First-principles data

1. B3N2P (space group Imm2), +3.6% biaxial strain in (100), no Poisson relaxation: r²SCAN lowest optical phonon at the zone centre (negative if imaginary) 386.1 cm⁻¹
2. V3Pd2 (space group I4/mmm): HSE06 volume 13.8 Å³ per atom
3. Cd4SSe2Te (space group R3m): MS1 formation energy -0.56 eV per atom
4. ordered BCl1.5I1.5 (space group P-6), under 0.5 GPa pressure: DD-PBE0 computed smallest direct gap 5.247 eV
5. RbBaSbCl6 (space group P312): LDA (remark: doubtful: it relaxed to a cell whose proportions differ from the given one's by over 8%) mean electron effective mass 0.99 electron masses
6. CaMgS2 (space group R-3m): LDA (remark: doubtful: it includes the strain energy of another functional's geometry) formation energy -1.95 eV per atom
7. L12 NbRh3: r2SCAN+SOC computed band gap 0.00 eV
8. HfZrWC2 (space group R3m): r²SCAN volume 13.7 Å³ per atom